When orthorhombic TiSm$_{2}$O$_{5}$ is calculated with r2SCAN, the mean on site force constant (Sm) is 216 N/m, the mean on site force constant (Ti) is 475 N/m and the mean on site force constant (O) is 192 N/m.